DFT results

## Lu8Te (P-62m), r2SCAN structure
r2SCAN+SOC results
ballistic-limit conductance per cross-sectional area, current crossing the (0001) plane: 0.531 ×10¹⁵ S/m²
ballistic-limit conductance per cross-sectional area, current crossing the (10-10) plane: 0.193 ×10¹⁵ S/m²
ballistic-limit conductance per cross-sectional area, current crossing the (11-20) plane: 0.193 ×10¹⁵ S/m²
ballistic-limit conductance per cross-sectional area, current crossing the (10-11) plane: 0.490 ×10¹⁵ S/m²

## AgCa2Si3 (Fmmm, No. 69), relaxed using the r2SCAN functional, a the shortest axis and c the longest
r²SCAN results
ballistic-limit conductance per cross-sectional area, current crossing the (001) plane: 0.104 ×10¹⁵ S/m²
ballistic-limit conductance per cross-sectional area, current crossing the (100) plane: 0.146 ×10¹⁵ S/m²
ballistic-limit conductance per cross-sectional area, current crossing the (010) plane: 0.0866 ×10¹⁵ S/m²
ballistic-limit conductance per cross-sectional area, current crossing the (110) plane: 0.117 ×10¹⁵ S/m²
ballistic-limit conductance per cross-sectional area, current crossing the (101) plane: 0.133 ×10¹⁵ S/m²
ballistic-limit conductance per cross-sectional area, current crossing the (011) plane: 0.0945 ×10¹⁵ S/m²

## OsNb2B2 (P4/mnc, No. 128), at the r2SCAN equilibrium geometry
LAK results
ballistic-limit conductance per cross-sectional area, current crossing the (001) plane: 0.418 ×10¹⁵ S/m²
ballistic-limit conductance per cross-sectional area, current crossing the (100) plane: 0.394 ×10¹⁵ S/m²
ballistic-limit conductance per cross-sectional area, current crossing the (110) plane: 0.391 ×10¹⁵ S/m²
ballistic-limit conductance per cross-sectional area, current crossing the (101) plane: 0.418 ×10¹⁵ S/m²
ballistic-limit conductance per cross-sectional area, current crossing the (111) plane: 0.411 ×10¹⁵ S/m²

## CaPt5 (P6/mmm)
r2SCAN+SOC results
remark: not checked against measurements
ballistic-limit conductance per cross-sectional area, current crossing the (0001) plane: 0.581 ×10¹⁵ S/m²
ballistic-limit conductance per cross-sectional area, current crossing the (10-10) plane: 0.445 ×10¹⁵ S/m²
ballistic-limit conductance per cross-sectional area, current crossing the (11-20) plane: 0.453 ×10¹⁵ S/m²
ballistic-limit conductance per cross-sectional area, current crossing the (10-11) plane: 0.584 ×10¹⁵ S/m²
average Sharvin conductance per unit area over all plane orientations: 0.536 ×10¹⁵ S/m²

## RhTaP (Pnma, No. 62), r²SCAN meta-GGA geometry, axes labelled c, a, b from longest to shortest
r2SCAN+SOC results
ballistic-limit conductance per cross-sectional area, current crossing the (001) plane: 0.460 ×10¹⁵ S/m²
ballistic-limit conductance per cross-sectional area, current crossing the (100) plane: 0.437 ×10¹⁵ S/m²
ballistic-limit conductance per cross-sectional area, current crossing the (010) plane: 0.444 ×10¹⁵ S/m²
ballistic-limit conductance per cross-sectional area, current crossing the (110) plane: 0.437 ×10¹⁵ S/m²
ballistic-limit conductance per cross-sectional area, current crossing the (101) plane: 0.443 ×10¹⁵ S/m²
ballistic-limit conductance per cross-sectional area, current crossing the (011) plane: 0.454 ×10¹⁵ S/m²

## Nb3B3C (Cmcm, No. 63), r2SCAN-relaxed structure, c < a < b
r²SCAN results
ballistic-limit conductance per cross-sectional area, current crossing the (111) plane: 0.510 ×10¹⁵ S/m²

## Sn3NiSr (I4mm, No. 107), at the r2SCAN equilibrium geometry
r2SCAN+SOC results
ballistic-limit conductance per cross-sectional area, current crossing the (001) plane: 0.305 ×10¹⁵ S/m²
ballistic-limit conductance per cross-sectional area, current crossing the (100) plane: 0.369 ×10¹⁵ S/m²
ballistic-limit conductance per cross-sectional area, current crossing the (110) plane: 0.366 ×10¹⁵ S/m²
ballistic-limit conductance per cross-sectional area, current crossing the (101) plane: 0.369 ×10¹⁵ S/m²
ballistic-limit conductance per cross-sectional area, current crossing the (111) plane: 0.368 ×10¹⁵ S/m²

## WC-type TaN
TASK results
remark: not checked against measurements
ballistic-limit conductance per cross-sectional area, current crossing the (0001) plane: 0.0207 ×10¹⁵ S/m²
ballistic-limit conductance per cross-sectional area, current crossing the (10-10) plane: 0.0314 ×10¹⁵ S/m²
ballistic-limit conductance per cross-sectional area, current crossing the (11-20) plane: 0.0314 ×10¹⁵ S/m²
ballistic-limit conductance per cross-sectional area, current crossing the (10-11) plane: 0.0274 ×10¹⁵ S/m²
average Sharvin conductance per unit area over all plane orientations: 0.0282 ×10¹⁵ S/m²

## B2 ZnAu, at the r2SCAN equilibrium geometry
r²SCAN results
remark: the lattice has imaginary phonons at 295 K in one or more functionals
ballistic-limit conductance per cross-sectional area, current crossing the (001) plane: 0.913 ×10¹⁵ S/m²
ballistic-limit conductance per cross-sectional area, current crossing the (110) plane: 0.893 ×10¹⁵ S/m²
ballistic-limit conductance per cross-sectional area, current crossing the (111) plane: 0.930 ×10¹⁵ S/m²

## Sn3PdSr (I4mm, No. 107), at the r2SCAN equilibrium geometry
LAK results
ballistic-limit conductance per cross-sectional area, current crossing the (001) plane: 0.310 ×10¹⁵ S/m²
ballistic-limit conductance per cross-sectional area, current crossing the (100) plane: 0.412 ×10¹⁵ S/m²
ballistic-limit conductance per cross-sectional area, current crossing the (110) plane: 0.412 ×10¹⁵ S/m²
ballistic-limit conductance per cross-sectional area, current crossing the (101) plane: 0.407 ×10¹⁵ S/m²
ballistic-limit conductance per cross-sectional area, current crossing the (111) plane: 0.408 ×10¹⁵ S/m²

## 1H-CaAlSi (P-6m2), r2SCAN structure
LAK results
ballistic-limit conductance per cross-sectional area, current crossing the (0001) plane: 0.289 ×10¹⁵ S/m²
ballistic-limit conductance per cross-sectional area, current crossing the (10-10) plane: 0.417 ×10¹⁵ S/m²
ballistic-limit conductance per cross-sectional area, current crossing the (11-20) plane: 0.413 ×10¹⁵ S/m²
ballistic-limit conductance per cross-sectional area, current crossing the (10-11) plane: 0.387 ×10¹⁵ S/m²

## C40 VSi2
HSE06 results
remark: not checked against measurements
ballistic-limit conductance per cross-sectional area, current crossing the (0001) plane: 0.343 ×10¹⁵ S/m²
ballistic-limit conductance per cross-sectional area, current crossing the (10-10) plane: 0.342 ×10¹⁵ S/m²
ballistic-limit conductance per cross-sectional area, current crossing the (11-20) plane: 0.352 ×10¹⁵ S/m²
ballistic-limit conductance per cross-sectional area, current crossing the (10-11) plane: 0.375 ×10¹⁵ S/m²
average Sharvin conductance per unit area over all plane orientations: 0.367 ×10¹⁵ S/m²

## filled skutterudite LaOs4P12 (Im-3), r2SCAN structure
r²SCAN results
ballistic-limit conductance per cross-sectional area, current crossing the (001) plane: 0.167 ×10¹⁵ S/m²
ballistic-limit conductance per cross-sectional area, current crossing the (110) plane: 0.173 ×10¹⁵ S/m²
ballistic-limit conductance per cross-sectional area, current crossing the (111) plane: 0.177 ×10¹⁵ S/m²

## RuTaB (Pmma, No. 51), r2SCAN-relaxed structure, b < c < a
LAK results
ballistic-limit conductance per cross-sectional area, current crossing the (111) plane: 0.764 ×10¹⁵ S/m²

## Ga4Ni4Ca3 (I-43m, No. 217), at the r2SCAN equilibrium geometry
LAK results
ballistic-limit conductance per cross-sectional area, current crossing the (001) plane: 0.313 ×10¹⁵ S/m²
ballistic-limit conductance per cross-sectional area, current crossing the (110) plane: 0.335 ×10¹⁵ S/m²
ballistic-limit conductance per cross-sectional area, current crossing the (111) plane: 0.350 ×10¹⁵ S/m²

## Pt5La (P6/mmm, No. 191), at the r2SCAN equilibrium geometry
PBEsol results
ballistic-limit conductance per cross-sectional area, current crossing the (0001) plane: 0.883 ×10¹⁵ S/m²
ballistic-limit conductance per cross-sectional area, current crossing the (10-10) plane: 0.565 ×10¹⁵ S/m²
ballistic-limit conductance per cross-sectional area, current crossing the (11-20) plane: 0.568 ×10¹⁵ S/m²
ballistic-limit conductance per cross-sectional area, current crossing the (10-11) plane: 0.792 ×10¹⁵ S/m²